DFT results

crystal & space group & system & theory & remark & result \\
\hline
gas-phase ion-pair formation e⁻ + SiF4(NHMe2) → SiF3(NHMe2)⁺ + F⁻ + e⁻ & - & - & B2GP-PLYP-D3(BJ)//ωB97X-D3(BJ) & not checked against measurements & 0 K thermochemical limit for the reaction 8.38 eV \\
HfBr$_4$/α-cristobalite SiO$_2$(101), surface groups: 2.4 OSiMe3 nm⁻² + 2.4 OH nm⁻² & - & molecular adsorption, coverage 0.61 nm⁻² & r²SCAN+rVV10 & distant slab atoms move, so it may depend on the cell's size; one of several forms of this termination & energy cost of deforming the surface to its adsorbed geometry 0.57 eV; adsorbate deformation energy 0.66 eV; adsorbate-surface interaction energy E$_{int}$ at the adsorbed geometry -2.09 eV; dispersion component of the adsorption energy from the nonlocal correlation functional -0.79 eV; change in vibrational zero-point energy (ZPE) due to adsorption 0.02 eV; highest adsorbate harmonic frequency 273 cm⁻¹ \\
bare amorphous InGaZnO4 & - & surface Ga atom (bonded to 3 O, and to C of the adsorbate; 2.4 Å below the adsorbate-free surface's top heavy atom) beside reacted GaEt3 (split into C4H10Ga (on O) and C2H5 (on Ga)), coverage 0.86 per nm² & r²SCAN ΔSCF on r²SCAN+rVV10 geometries & its lab check passed, but had no case like this; one small patch, and a learned potential made the glass; its calibration, in a metal, may not carry over; other products may be lower & BE(Ga 2p3/2) relative to E$_{vac}$ of the surface prior to adsorption (single-line experimental calibration) 1122.73 eV \\
dissociative ionization of gas-phase InCl$_3$(AsH$_3$) by electron impact to give InCl$_2$(AsH$_3$)⁺ + Cl + 2e⁻ & - & - & r²SCAN-D4//ωB97X-D3(BJ) & not checked against measurements & 0 K thermochemical limit for the reaction 10.94 eV \\
the gas-phase dissociative ionization e⁻ + CrF4 → CrF3⁺ + F + 2 e⁻ & - & - & CCSD(T)//ωB97X-D3(BJ) & not checked against measurements; some of this molecule's thresholds have a large triples correction & 0 K thermochemical limit for the reaction 15.28 eV \\
clean Si0.75Ge0.25(001)-2×1 & - & reaction SiH4(g) → SiH3* + H* (dissociative adsorption) at the two atoms of one dimer (bare Si and bare Si), 2.41 nm² cell & r²SCAN+rVV10 & not checked against measurements; one random arrangement of the alloy & adsorption energy before reaction (negative if bound) -0.42 eV; E(product) − E(separated reactants) -2.22 eV \\
bixbyite In2O3 & Ia-3 & Sc on In's site, charge +1, spin 1/2, on the In site with 6 O at a mean 2.19 Å, about C1 symmetry, nucleus: Sc with 6 O at 2.06 to 2.21 Å, part of the defect, 2.19 Å from the atom with the most spin & HSE06 & transition-metal guests' couplings missed their lab check & isotropic ⁴⁵Sc hyperfine coupling constant A$_{iso}$ -16.8 MHz; anisotropic hyperfine constant b of ⁴⁵Sc (A∥ = a + 2b) -0.51 MHz \\
gas-phase conversion of SnCl$_2$ to Sn(HCOO)Cl via protonolysis by HCOOH with release of HCl & - & - & PW6B95-D3(BJ)//ωB97X-D3(BJ) & the same calculation in ωB97M-V missed its lab check on activation energies & enthalpic barrier at 298 K from infinitely separated reactants along the singlet reaction path 3.6 kJ mol⁻¹ \\
dissociation of adsorbed BHBr$_2$ into adsorbed BHBr and Br on Mo(111) & - & - & optB88-vdW//rev-vdW-DF2 & the same calculation in rev-vdW-DF2 missed its lab check; a reactant or product has no intact minimum; further bonds break past the saddle & transition-state energy relative to the adsorbed reactant 0.06 eV; E$_a$,app (from the gas-phase reactant) -2.84 eV \\
rutile NbO2 & P42/mnm & r2SCAN structure & r²SCAN + spin-orbit coupling + Boltzmann transport with a constant mean free path & not checked against measurements; the lattice has imaginary phonons at 295 K in one or more functionals & transverse orbital magnetoresistance Δρ/ρ at Bλ = 100 T nm (averaged over three axes) 0.47 %; transverse orbital magnetoresistance Δρ/ρ at Bλ = 1000 T nm (averaged over three axes) 19 %; three-axis-averaged longitudinal orbital magnetoresistance at Bλ = 100 T·nm 0.14 %; three-axis-averaged longitudinal orbital magnetoresistance at Bλ = 1000 T·nm 6.8 % \\
dissociation of gaseous GeF(OH) into GeF and OH & - & - & PBE0-D3(BJ)//ωB97X-D3(BJ) & not checked against measurements & BDE(0 K) 4.49 eV \\
cleavage of the Si–N bond by aqueous F⁻ in the Si(OH)$_3$-NHCH$_3$ cluster model of SiCN & - & with 3 extra explicit water molecules and 1 M etchant, via an associative route & ωB97M-V/SMD//B3LYP-D4 & this method missed its lab check & G(INT3, adduct) − G(separated reactants) at 25 °C 1.1 kJ mol⁻¹; TS4 Gibbs energy ΔG referenced to the separate reactants at 25 °C (Si–N bond rupture) 11.9 kJ mol⁻¹; ΔG(separated reactants → product complex) at 25 °C -1.6 kJ mol⁻¹ \\
CoSi & P213 & Si on Co's site & r²SCAN + dilute-defect thermodynamics & not checked against measurements & effective formation energy at 300 °C in the stoichiometric crystal 3.86 eV; effective defect formation energy E$_f$,eff from the local Arrhenius slope of concentration at 300 °C, off-stoichiometric with 0.2 at.% excess Co 4.96 eV; effective defect formation energy E$_f$,eff from the local Arrhenius slope of concentration at 300 °C, off-stoichiometric with 0.2 at.% excess Si 1.65 eV \\
rhombohedral germanium(II) telluride & - & Zn in an interstitial position, at the chemical-potential limit giving the lowest formation energy, Δμ(Zn) = -0.98 eV (elemental reference) & r²SCAN+rVV10 with HSE06 band edges & a lower state may be missing; not checked against measurements & formation energy in the +2 charge state with the Fermi level at the valence band maximum 1.69 eV; formation energy in the +1 charge state with the Fermi level at the valence band maximum 2.31 eV; formation energy in the 0 charge state with the Fermi level at the valence band maximum 2.55 eV \\
gas-phase reaction SiCl3(NEt2) → SiCl3(NHEt) + C2H4 & - & - & transition-state theory on CCSD(T)//PBE0-D3(BJ) & not checked against measurements & log10 of the high-pressure-limit rate constant in s⁻¹ at 200 °C -20.7; log10 of the high-pressure-limit rate constant in s⁻¹ at 300 °C -14.6; log10 of the high-pressure-limit rate constant in s⁻¹ at 400 °C -10.4 \\
adlayer of Cp on Al/Co-terminated CoAl(110) & - & cell cross-section 0.91 nm^2 & rev-vdW-DF2 & not checked against measurements; at best metastable in rev-vdW-DF2; a forced packing, past saturation & ΔE$_f$ per adsorbate at 5.5 nm^-2 vs. CH$_4$(g) and H$_2$(g), mean 5.96 eV \\
Ir(CH3C(O)CC(CH3)O)(CO)2 adsorbed on Ir(111) precovered with 5.0 O per nm² & - & cell cross-section 1.61 nm^2 & r²SCAN+rVV10//rev-vdW-DF2 & the same calculation in rev-vdW-DF2 missed its lab check on clean surfaces & energy of formation from Ir(s), CH$_4$(g), H$_2$O(g) and H$_2$(g) 8.16 eV; ΔE$_{ads}$ relative to the clean surface (positive = weaker adsorption) 0.42 eV \\
amorphous In-Ga-Zn-O (In:Ga:Zn = 2:3:1) & - & O atom (of a hydroxyl; neighbours Ga at 1.90 Å (which has 4 O), Ga at 1.98 Å (3 O); H at 1.003 Å; 1.0 Å from the defect) at interstitial H (charge -1; as a hydroxyl; nearest metals Ga at 2.5 Å, Ga at 2.7 Å, In at 2.8 Å, In at 3.0 Å and Ga at 3.2 Å) & r2SCAN & such values missed their lab check; a learned potential made the glass; it may ionize in a larger cell; metals trap two of the electrons, and in HSE06 such forms are almost never as stable as charge +1; the sign means little, as η is near 1 & oxygen-17 quadrupolar coupling C_Q 5.46 MHz; η$_Q$ 0.91 \\
reaction Ru(C2H5)Cp(CO)2* → RuCp(CO)2* + C2H5* on Ru(0001) precovered with 1.3 (Cp) per nm² & - & cell cross-section 1.59 nm^2 & r²SCAN+rVV10//rev-vdW-DF2 & the same calculation in rev-vdW-DF2 missed its lab check on clean surfaces' barriers & transition-state energy relative to the adsorbed reactant 0.40 eV; E$_a$,app (from the gas-phase reactant) -2.83 eV; transition-state energy relative to that on the clean surface, both referenced to the gas phase 0.08 eV \\
hybrid organosilica glass (SiCOH) with CH$_2$ substituted for one in four bridging oxygens (simulation cell Si$_{32}$C$_{16}$O$_{48}$H$_{32}$) & - & reaction Si-O + NH3 → Si-NH2 + H-O of one molecule with one Si-O bond, breaking one 1.62 Å bond, chosen for its low saddle-point energy, between an attacked Si with 4 O ligands and a leaving O linking 2 Si at an angle of 162° & rev-vdW-DF2 on r²SCAN+rVV10 geometries & not checked against measurements; the glass is a bond-switching model & reactant complex energy with respect to the isolated molecule and the empty glass -0.27 eV \\
ferroelectric lithium metatantalate & R3c, No. 161 & C in an interstitial position, Δμ$_i$ = 0 for all elements, relative to the elemental phases & HSE06 & a lower state may be missing; not checked against measurements & formation energy in the -2 charge state with the Fermi level at the valence band maximum 14.27 eV \\
H loss from adsorbed CH$_3$C(C)CH$_3$ to give CH$_3$C(C)CH$_2$* and H* on β-Mo$_2$N(001) with Mo/N termination & - & - & r²SCAN+rVV10//rev-vdW-DF2 & the same calculation in rev-vdW-DF2 missed its lab check & transition-state energy relative to the adsorbed reactant 0.74 eV \\
perovskite polymorph of CaTiO$_3$ & - & Pnma phase, (110) film biaxially strained by -2% & r²SCAN+rVV10 & not checked against measurements & CN_eff(Ti) 6; maximum displacement of titanium atoms from their ideal sites 0.00 Å; maximum displacement of oxygen atoms from their ideal sites 0.45 Å \\
Ag3 Ga8 Y3 & Immm, No. 71 & r2SCAN-optimized geometry with lattice parameters a < b < c & r²SCAN + Boltzmann transport with a constant mean free path & this method missed its lab check & ordinary R$_H$ at 295 K (H ∥ a, low-field limit, negative if electron-like) -20.2 ×10⁻¹⁰ m³/C; normal Hall coefficient at 295 K (low field along b, negative for n-type conduction) -10.1 ×10⁻¹⁰ m³/C; R$_H$ (ordinary, B → 0, B ∥ c, T = 295 K, negative if electron-like) -9.13 ×10⁻¹⁰ m³/C; orientationally averaged weak-field ordinary Hall coefficient at 295 K -13.1 ×10⁻¹⁰ m³/C \\